Simulation summary

Compound, Symmetry, Functional, Calculated band gap [eV]
Ba2SrZr3O9, No. 25, HSE06, 4.78
Mo2CrNiN, No. 123, MN15-L, 0.00